Calculated properties

When a germanium dopant on a tellurium site (GeTe) in 2H-tungsten ditelluride (1 in every 16 substituted) is calculated with GGA-PBEsol (remark: doubtful: it includes the strain energy of another functional's geometry), the ΔE_sub is 1.66 eV. We ran SCAN+rVV10 on an indium dopant on a tellurium site (InTe) in S4 Sn1 Te1 in No. 31 (1 in every 4 substituted) (remark: doubtful: the moment doesn't fit the electron count, so bands are partly filled on this k-mesh) and found that its total spin moment ms of the cell is 0.555 μ_B and its largest atomic spin magnetic moment is 0.050 μ_B. We ran GGA-PBEsol on the (110) surface of Ga1 La2 Pd1 in No. 123 (7.7 Å thick) and found that its specific surface energy is 0.96 J/m2. When a phosphorus dopant on a sulfur site (PS) (site 1 of 2) in Ga1 H1 S1 in No. 1 (1 in every 8 substituted) is calculated with LDA (remark: doubtful: it includes the strain energy of another functional's geometry), the ΔE_sub is 2.16 eV. When a neutral Al interstitial in Al8PAs5Sb2 in Pm (48-atom cell) is calculated with r²SCAN, the largest host-atom relaxation distance is 0.194 Å. When Zn substituting for Ni (12-fold site) in Ni7As2Te in I4/mmm (14.3% Zn) is calculated with GGA-PBEsol, the D(E) averaged from about 0.4 eV below to about 0.4 eV above EF is 0.710 states/eV per atom. When Ga2 In2 S1 Se3 in No. 6 is calculated with mTASK, the reciprocal of the direction-averaged inverse hole effective mass is 0.499 m0. We ran r²SCAN on a neutral missing molybdenum atom (VMo) in dimolybdenum carbide in No. 58 (24-atom supercell) and found that its mean radial displacement of the defect's first coordination shell (positive outward) is -0.015 Å and its largest host-atom relaxation distance is 0.147 Å. We ran r²SCAN on Cl4 Cu2 K1 Li1 in No. 23 and found that its calculated band gap is 2.48 eV. When the (101) surface of Pd1 Tl2 in No. 140 (10.9 Å thick) is calculated with HSEsol+SOC, the electron work function is 4.07 eV. We ran SevenNet-0 (machine-learned potential) on ordered Mg0.5Zn1.5Rh in No. 11 and found that its lowest optical phonon frequency at Γ (imaginary shown as negative) is 47.47 cm^-1. When CuAg3Zn2Si2S8 in C2 is calculated with AM05 (remark: doubtful: it includes the strain energy of another functional's geometry), the enthalpy of formation is -0.46 eV/atom. We ran r²SCAN on Mn1 Re1 Ta2 in No. 51 and found that its D(E) averaged from about 0.4 eV below to about 0.4 eV above EF is 0.281 states/eV per atom, its isotropic shear modulus μ (Hill approximation) is 145.4 GPa, its isotropic Young's modulus in the Voigt–Reuss–Hill (VRH) scheme is 370.6 GPa, its Poisson's ratio (Voigt–Reuss–Hill average) is 0.274, its isotropic aggregate VP is 5.332 km/s and its shear sound speed (polycrystalline) is 2.975 km/s. When Cd substituting for Au in Pd2AuGa2 in P4/mbm (1 in 6) is calculated with r2SCAN+SOC (remark: doubtful), the D(E) averaged from about 0.4 eV below to about 0.4 eV above EF is 0.256 states/eV per atom. We ran HISS on the (11-20) surface of Ca1 Ni1 Si2 in No. 194 (3.8 Å thick) and found that its D(E) averaged from about 0.2 eV below to about 0.2 eV above EF is 0.360 states/eV per atom. When Sc substituting for Zr in MgLa2ZrO6 in P21/c (1 in 4) is calculated with GGA-PBEsol, the total spin moment ms of the cell is 0.958 μ_B and the largest atomic spin magnetic moment is 0.075 μ_B. When the (10-10) surface of Au4 Ga1 Sc2 Zn1 in No. 166 (4.0 Å thick) is calculated with GGA-PBEsol, the specific surface energy is 1.28 J/m2. We ran HSE on a (110) film of RaTe (about 13 Å thick, with Ba for the outermost Ra) and found that its calculated lowest direct band-gap energy E_dir is 1.987 eV. When a neutral Al vacancy in ZrTa2AlC2 in P63/mmc (48-atom cell, from the pure elements) is calculated with HSE (remark: doubtful: it includes the strain energy of another functional's geometry), the defect formation enthalpy ΔHf is 3.60 eV. When a ruthenium dopant on a tantalum site (RuTa) in L12 TaCo3 (1 in every 8 substituted) is calculated with GGA-PBEsol, the D(E) averaged from about 0.4 eV below to about 0.4 eV above EF is 1.100 states/eV per atom. We ran r2SCAN+SOC on a strontium dopant on a rubidium site (SrRb) in Ag1 K1 P1 Rb1 in No. 38 (1 in every 8 substituted) (remark: doubtful: it includes the strain energy of another functional's geometry) and found that its ΔE_sub is 0.05 eV. We ran r²SCAN on Au2 Zn3 in No. 43 and found that its cell volume per atom is 15.4 A^3/atom. When a 2D slab of In1 S1 Sb3 Te5 in No. 8 (1 layer thick) is calculated with r2SCAN+D4 (remark: doubtful), the IP is 5.18 eV. When a neutral missing indium atom (VIn) in In1 Ni5 Te1 in No. 123 (28-atom supercell, referenced to the pure elements) is calculated with HSE (remark: doubtful: it includes the strain energy of another functional's geometry), the defect formation enthalpy ΔHf is 2.88 eV. When a niobium dopant on a titanium site (NbTi) in Ir3 Ti1 in No. 194 (1 in every 6 substituted) is calculated with r²SCAN, the lattice parameter along the a axis is 5.493 Å, the lattice parameter c is 4.413 Å, the mean distance between the dopant and its 12 nearest neighbours is 2.745 Å and the volumetric strain based on volume per atom is 0.588 %. We ran r²SCAN on Cd2 Cu1 Ga1 Te4 in No. 121 and found that its cell volume per atom is 31.2 A^3/atom. We ran PET-OMat-S+D3(BJ) (machine-learned potential) on Se5 Ti1 in No. 63 and found that its isotropic shear modulus μ (Hill approximation) is 17.85 GPa, its isotropic Young's modulus in the Voigt–Reuss–Hill (VRH) scheme is 45.41 GPa and its Poisson's ratio (Voigt–Reuss–Hill average) is 0.272. We ran HSE on a fluorine dopant on an oxygen site (F_O) (next to 1 P) in O8 P1 V1 Y2 in No. 119 (1 in every 24 substituted) and found that its calculated widest DOS gap near the Fermi level EF is 2.617 eV, its calculated electronic gap between occupied and empty levels is 1.977 eV, its total spin moment ms of the cell is 1 μ_B and its largest atomic spin magnetic moment is 0.772 μ_B. When the (311) surface of copper(I) oxide in No. 224 (3.8 Å thick) is calculated with HSE, the calculated band gap is 1.55 eV. Experimentally, bulk Cu2O (Pn-3m) has a band gap of 2.17 eV (0 K, direct). We ran HSE on a beryllium dopant on an aluminum site (BeAl) in cubic Pt3Al (1 in every 8 substituted) and found that its ΔE_sub is 2.02 eV. When Ag substituting for Ni (4-fold site) in Y2RuNi3Si4 in P-4m2 (1 in 12) is calculated with HSE, the ΔE_sub is 1.64 eV. We ran GGA-PBEsol on the (010) surface of As1 Cs2 Tl1 in No. 38 (8.4 Å thick) and found that its IP is 2.52 eV.